DFT results

1. Nb3AsS3 [No. 176]: DFT-HSE06 theoretical band-gap energy 0.00 eV
2. AlSb2Se2Cl4 [No. 2]: DFT-HSE06 theoretical band-gap energy 1.72 eV